- Co2HgCl6 (C2/c): r2SCAN+U+rVV10 magnitude of ms(Co) with SOC 2.57 μB